{"formula": "gas-phase DEA reaction GaCl(PH3) + e⁻ → Ga(PH3) + Cl⁻", "xc": "ωB97M-V//ωB97X-D3(BJ)", "remark": "not checked against measurements", "thermochemical threshold E_th(0 K) [eV]": 1.15}
{"formula": "amorphous SiO2 with 4.1 OH groups/nm²", "case": "surface O atom (bonded to Si, and to Si of the adsorbate; 0.5 Å below the adsorbate-free surface's top heavy atom; one of 2 alike) beside the adsorbed product of the step O-H* + O-Si(SiCl3)Cl2* → (O)2Si(SiCl3)Cl* + HCl (earlier: Si2Cl6 binds at O-H and loses Cl as HCl; SiCl3 = trichlorosilyl), at a coverage of 0.69/nm²", "xc": "r²SCAN+rVV10", "remark": "one small patch, and a learned potential made the glass; the surface is metastable, as it has a lower form; the product may have lower forms", "O-Si bond distance [Å]": 1.63, "O–Si(ads) bond length [Å]": 1.64}
{"formula": "adsorbed ClF3 on bare Rh(111)", "case": "coverage 1.01 per nm², reacted: split into Cl (on Rh) and 3 × F (on Rh), 3 Cl-F bonds opened", "xc": "r²SCAN+rVV10", "shortest Cl(adsorbate)-Rh(surface) bond length [Å]": 2.42, "shortest F(adsorbate)-Rh(surface) bond length [Å]": 2.12}
{"formula": "atomic H adsorbed on Ru(10-15) precovered with 1.8 PhEt per nm²", "case": "1.69 nm² cell, PhEt: ethylbenzene", "xc": "optB88-vdW//rev-vdW-DF2", "remark": "the same calculation in rev-vdW-DF2 missed its lab check on clean surfaces", "H2(g)-referenced formation energy [eV]": -0.61}